Computed values

compound	symmetry	system	method	minimum Cl-Ru distance [Å]	displacement of Cl from the ideal lattice site [Å]
ruthenium metal (Ru)	P6_3/mmc, No. 194	Al-Cl complex (substitutional Al and off-center substitutional Cl on two Ru sites), 96-site supercell, 3.57 Å apart, on lattice sites 3.79 Å apart, sharing 2 host neighbours, Cl beside 3 Ru	r2SCAN	2.28	0.55